GaZn2Ca3 (space group P-3m1) by MACE-MPA-0 (machine-learned potential) -> atomic volume 24.9 Å³ per atom
La2YBiTe2 (space group C2) by PBEsol -> atomic volume 32.0 Å³ per atom
CuPdTiHf (space group P4mm) by PBEsol -> atomic volume 15.7 Å³ per atom
Sn3SiGe (space group Imm2) by r2SCAN -> atomic volume 29.1 Å³ per atom